DFT results

[harmonic transition-state theory on r²SCAN+rVV10//rev-vdW-DF2] CH3OH* → CH2OH* + H* on Ir(111) precovered with 9.7 O/nm², simulation cell of 1.03 nm² in the surface plane (remark: the same calculation in rev-vdW-DF2 missed its lab check on clean surfaces' barriers; the layer rearranges into a higher form than its reference, and a lower one may exist; the barrier may be too high, as the path starts above the reactants' lowest state; the search may have missed a lower arrangement of the layer): log10 of the forward rate constant in s⁻¹ at 200 °C = -0.7, log10 of the forward rate constant in s⁻¹ at 300 °C = 1.7, log10 of the forward rate constant in s⁻¹ at 400 °C = 3.4, log10 of the backward rate constant in site⁻¹ s⁻¹ at 300 °C and unit coverages = 6.8
[harmonic transition-state theory on optB88-vdW//rev-vdW-DF2] breakup of surface-bound Ru(CH2CHCHCH2)(CO)3 into adsorbed Ru(CH2CHCHCH2)(CO)2 and CO fragments on the (0001) face of ruthenium already carrying 7.5 NH per square nanometer, simulation cell of 1.59 nm² in the surface plane (remark: the same calculation in rev-vdW-DF2 missed its lab check on clean surfaces' barriers; a ligand is bound by another atom than usual; the layer has a lower arrangement that the search missed; may be too fast, as any rise to the separated fragments isn't counted): log10 of the forward rate constant in s⁻¹ at 200 °C = 11.8, log10 of the forward rate constant in s⁻¹ at 300 °C = 12.1, log10 of the forward rate constant in s⁻¹ at 400 °C = 12.3
[harmonic transition-state theory on r²SCAN+rVV10//rev-vdW-DF2] reaction Ni(iPr-dad)2* → Ni(iPr-dad)* + iPr-dad* on Al/Ni-terminated NiAl(110) precovered with 0.6 iPr-dad per nm², 1.64 nm² cell, iPr-dad: 1,4-diisopropyl-1,4-diazabutadiene (remark: the same calculation in rev-vdW-DF2 missed its lab check on clean surfaces' barriers; the path may rise further; only an estimate, as no saddle converged; may be too fast, as any rise to the separated fragments isn't counted): log10 of the forward rate constant in s⁻¹ at 200 °C = 2.9, log10 of the forward rate constant in s⁻¹ at 300 °C = 4.3, log10 of the forward rate constant in s⁻¹ at 400 °C = 5.2
[harmonic transition-state theory on r²SCAN+rVV10//rev-vdW-DF2] surface reaction CH2CHCC(ads) + O(ads) → CHCHCC(ads) + OH(ads) on Rh(100) (remark: the same calculation in rev-vdW-DF2 missed its lab check on barriers): 200 °C forward rate constant per site at unit coverages, log10(k/s⁻¹) = -2.1, 300 °C forward rate constant per site at unit coverages, log10(k/s⁻¹) = 0.5, 400 °C forward rate constant per site at unit coverages, log10(k/s⁻¹) = 2.3, log10 of the backward rate constant in site⁻¹ s⁻¹ at 300 °C and unit coverages = -0.1
[harmonic transition-state theory on r²SCAN+rVV10//rev-vdW-DF2] the reaction HCOOH* → CHOH* + O* on Mo(321) precovered with 6.3 Br per nm², 1.11 nm² cell (remark: the same calculation in rev-vdW-DF2 missed its lab check on clean surfaces' barriers): log10 of the forward rate constant in s⁻¹ at 200 °C = 9.1, log10 of the forward rate constant in s⁻¹ at 300 °C = 9.8, log10 of the forward rate constant in s⁻¹ at 400 °C = 10.3, log10 of the backward rate constant in site⁻¹ s⁻¹ at 300 °C and unit coverages = -1.1
[harmonic transition-state theory on RPBE//rev-vdW-DF2] surface dissociation step CHC(CH)N* + * → CHCCH* + N* on Co/Si-terminated CoSi2(110) (remark: the surface itself rearranges): log10 of the forward rate constant in s⁻¹ at 200 °C = -5.6, log10 of the forward rate constant in s⁻¹ at 300 °C = -2.3, log10 of the forward rate constant in s⁻¹ at 400 °C = 0.1, log10 of the backward rate constant in site⁻¹ s⁻¹ at 300 °C and unit coverages = 7.8
[harmonic transition-state theory on rev-vdW-DF2] surface dissociation step C2H5* + * → CH3CH* + H* on Hf/N-terminated HfN(100) (remark: this method missed its lab check on barriers): log10 of the forward rate constant in s⁻¹ at 200 °C = -1.2, log10 of the forward rate constant in s⁻¹ at 300 °C = 1.3, log10 of the forward rate constant in s⁻¹ at 400 °C = 3.0, log10 of the backward rate constant in site⁻¹ s⁻¹ at 300 °C and unit coverages = 7.6